Computed values

Crystal, Case, Theory, Remark, Result
a-InGaZnO4 obtained at a quenching rate of 3 K ps⁻¹, "O atom (bonded to 2 In, 1 Ga and 1 Zn; 3.42 Å from the defect) at an O vacancy (charge 0; the missing O was bonded to 1 Ga and 2 Zn; nearest metals Ga at 1.4 Å, Zn at 1.8 Å, Zn at 1.9 Å, Ga at 2.9 Å and Ga at 3.0 Å)", r²SCAN, not checked against measurements; a learned potential made the glass; with the core hole its sign may differ, "O 1s binding energy shift without final-state effects, relative to the O average in the defect-free film 0.55 eV; O 1s BE shift (initial state only, same atom, defective minus pristine) 0.08 eV"
"(2×2)-O/Ru(0001) (0.25 ML, hcp hollow)", "C atom (bonded to H and 2 C, and to Ru of the surface; one of 6 alike) of intact adsorbed benzene, at a coverage of 0.99/nm²", r2SCAN+rVV10, -, C–H bond length 1.08 Å; minimum bond distance r_min(C–C) 1.42 Å; longest C–C bond length 1.44 Å; bond length between adsorbate C and surface Ru 2.21 Å; Δz above the uppermost heavy atom of the adsorbate-free surface 1.2 Å